First-principles data

r2SCAN+rVV10 gives the etch step *HfF2 + HF(g) → *HfF2-F + H (on 1 O) (HF splitting its H-F bond; once the site has reacted with 2 HF) on m-HfO$_{2}$(001), clean surface (periodic surface cell, 1.06 nm² in area) (remark: the product is barely a minimum; the surface is metastable, as it has a lower form) a new hafnium–fluorine bond length in the product of 2.22 Å.